Y6As2SbBi3 [No. 2], calcium substitutional on yttrium (Ca_Y) (next to 3 As and 3 Bi), 1 out of 18 by optB88-vdW (remark: doubtful: it includes the strain energy of another functional's geometry) → substitutional energy 0.4 eV
La2AgAl7 [P4mm], Ga substituting for Al (site 4 of 5), 1 in 28 by PBEsol → substitutional energy -0.2 eV
Sr2Zn4GeSi3 [P-4m2], Al substituting for Si (4-fold site), 1 in 12 by HSE06 → substitutional energy -0.2 eV
ordered Cd0.8Hg0.2O [No. 12], nitrogen substitutional on oxygen (N_O) (next to 6 Cd), 1 out of 15 by LDA (remark: doubtful: it includes the strain energy of another functional's geometry) → substitutional energy 4.2 eV